Neutral V_O (3-fold site) in sodium scandium chromium oxide Na₂ScCrO₄ (P2/m, no. 10) (simulation box of 32 atoms) was studied in SCAN, where its net spin magnetization integrated over the cell equals 12 μB and its largest local magnetic moment (spin contribution) equals 2.912 μB.
Neutral V_Ag in AgAsGeO₅ (C2/c, no. 15) (simulation box of 32 atoms) was studied in DFT (PBEsol), where its net spin magnetization integrated over the cell equals 1 μB and its largest local magnetic moment (spin contribution) equals 0.186 μB.
Neutral Mgᵢ in Cd₃Mg₃S₄Te₂ (Cm, no. 8) (simulation box of 36 atoms) was studied in MS0 (remark: doubtful), where its net spin magnetization integrated over the cell equals 0.165 μB and its largest local magnetic moment (spin contribution) equals 0.026 μB.
Sb_Pb (site 1 of 2) in potassium thallium lead bromide KTlPb₂Br₆ (R3, no. 146) (1 in every 6 substituted) was studied in DFT-LDA (remark: doubtful: the moment doesn't fit the electron count, so bands are partly filled on this k-mesh), where its net spin magnetization integrated over the cell equals 0.777 μB and its largest local magnetic moment (spin contribution) equals 0.476 μB.
Neutral Hᵢ in K₂HN₃C₃O₃ (Cmcm, no. 63) (simulation box of 24 atoms) was studied in PBEsol+D3, where its net spin magnetization integrated over the cell equals 1 μB and its largest local magnetic moment (spin contribution) equals 0.374 μB.
N_O (site 2 of 3) in lanthanum tungsten oxide La₂WO₆ (P2₁/c, no. 14) (1 in every 24 substituted) was studied in r2SCAN+D3(BJ), where its net spin magnetization integrated over the cell equals 1 μB and its largest local magnetic moment (spin contribution) equals 0.701 μB.
Re substituting for Lu in M-type LuTaO4 (C2/c) (12.5% Re) was studied in N12, where its net spin magnetization integrated over the cell equals 1.999 μB and its largest local magnetic moment (spin contribution) equals 1.522 μB.
Within AM05, neutral Tlᵢ in lithium thallium bismuth chloride Li₂TlBiCl₆ (R-3, no. 148) (simulation box of 30 atoms) is found to have a net spin magnetization integrated over the cell of 1 μB and a largest local magnetic moment (spin contribution) of 0.639 μB.
Neutral Bi_S (3-fold site) in BiBrMnS₂ (C2/m, no. 12) (simulation box of 30 atoms) was studied in DFT (r2SCAN) (remark: not the ground state), where its net spin magnetization integrated over the cell equals 29 μB and its largest local magnetic moment (spin contribution) equals 4.526 μB.
Within rVV10, Sb_Sn (site 2 of 4) in S₃Se₇Sn₄V (P3m1, no. 156) (1 in every 12 substituted) (remark: doubtful: the cells may differ in a second way, such as a distortion that only some of them made, so their differences needn't come from the stated change) is found to have a net spin magnetization integrated over the cell of 3.198 μB.
Neutral V_As in AlAsIn₃P₃ (Pmm2, no. 25) (simulation box of 32 atoms) was studied in AK13, where its net spin magnetization integrated over the cell equals 0.999 μB and its largest local magnetic moment (spin contribution) equals 0.123 μB.
Within DFT (r2SCAN), Cd_Ga in magnesium gallium aluminum oxide MgGaAlO₄ (C2/m, no. 12) (1 in every 6 substituted) is found to have a net spin magnetization integrated over the cell of 1 μB and a largest local magnetic moment (spin contribution) of 0.262 μB.
Ga substituting for Hg in HgB4O7 (Pmn21) (1 in 4) was studied in DFT (PBEsol), where its net spin magnetization integrated over the cell equals 1 μB.
A neutral Cu vacancy in Li3CuCl4 (R3m) (32-atom cell) was studied in DFT (PBEsol) (remark: doubtful: the moment doesn't fit the electron count, so bands are partly filled on this k-mesh), where its net spin magnetization integrated over the cell equals 0.778 μB and its largest local magnetic moment (spin contribution) equals 0.187 μB.
Within r2SCAN+rVV10, neutral W_Te in a sheet of STeW (simulation box of 48 atoms) is found to have a net spin magnetization integrated over the cell of 2 μB and a largest local magnetic moment (spin contribution) of 1.154 μB.
Sb_Ge in GeLi₂S₄Zn (Pc, no. 7) (1 in every 4 substituted) was studied in r2SCAN+rVV10, where its net spin magnetization integrated over the cell equals 1 μB and its largest local magnetic moment (spin contribution) equals 0.177 μB.
Within DFT-LDA, neutral V_Rb in cesium rubidium lithium antimonide CsRbLi₄Sb₂ (Pmm2, no. 25) (simulation box of 32 atoms) (remark: doubtful) is found to have a net spin magnetization integrated over the cell of 0.403 μB and a largest local magnetic moment (spin contribution) of 0.052 μB.
Pb_Ga (2-fold site) in FeGa₃ intermetallic (P4₂/mnm, no. 136) (4.17% Pb substitution) was studied in DFT (r2SCAN) (remark: doubtful), where its net spin magnetization integrated over the cell equals 1 μB and its largest local magnetic moment (spin contribution) equals 0.782 μB.
Fe_Pt in potassium platinum hydride K₃PtH₅ (P4/mbm, no. 127) (1 in every 4 substituted) was studied in DFT (PBEsol) (remark: doubtful: the cell isn't fully relaxed), where its net spin magnetization integrated over the cell equals 2 μB and its largest local magnetic moment (spin contribution) equals 1.976 μB.
Neutral V_Mg (site 1 of 3) in magnesium cadmium zinc selenide Mg₃Cd₂ZnSe₆ (P3m1, no. 156) (simulation box of 48 atoms) was studied in mBEEF, where its net spin magnetization integrated over the cell equals 1.984 μB and its largest local magnetic moment (spin contribution) equals 0.311 μB.
Within DFT (PBEsol), Hf substituting for Ta in Ta2Nb4VN7 (P-6m2) (16.7% Hf) (remark: doubtful) is found to have a net spin magnetization integrated over the cell of 0.200 μB and a largest local magnetic moment (spin contribution) of 0.022 μB.
Within DFT-LDA, Fe substituting for In in InSiTe3 (P-31m) (1 in 6) (remark: doubtful: the moment doesn't fit the electron count, so bands are partly filled on this k-mesh) is found to have a net spin magnetization integrated over the cell of 3.642 μB and a largest local magnetic moment (spin contribution) of 2.964 μB.
Neutral Zr_Lu (site 1 of 2) in lutetium zirconium oxide Lu₄Zr₃O₁₂ (P-1, no. 2) (simulation box of 38 atoms) was studied in rMS-RPBEl, where its net spin magnetization integrated over the cell equals 0.999 μB and its largest local magnetic moment (spin contribution) equals 0.371 μB.
Neutral V_Au in barium gadolinium gold selenide BaGdAuSe₃ (Cmcm, no. 63) (simulation box of 36 atoms) was studied in hybrid DFT (HSE06), where its net spin magnetization integrated over the cell equals 41 μB and its largest local magnetic moment (spin contribution) equals 6.863 μB.